ruthenium [P63/mmc, no. 194], randomly distributed Ta_Ru substitutional defects, defect-to-lattice-site ratio 12.0:100 by r2SCAN on PBEsol geometries => rough proportion of the projected density of states (PDOS) at the Fermi energy due to ruthenium 91 %, rough proportion of the projected density of states (PDOS) at the Fermi energy due to tantalum 9 %
nickel monoaluminide [Pm-3m, no. 221], random distribution of V on the Al sublattice, defect site fraction 2.8/100 overall, 6% on Al sites, spin-polarized with FM initial guess by DFT-PBEsol => rough proportion of the projected density of states (PDOS) at the Fermi energy due to nickel 80 %, rough proportion of the projected density of states (PDOS) at the Fermi energy due to aluminum 6 %, rough proportion of the projected density of states (PDOS) at the Fermi energy due to vanadium 14 %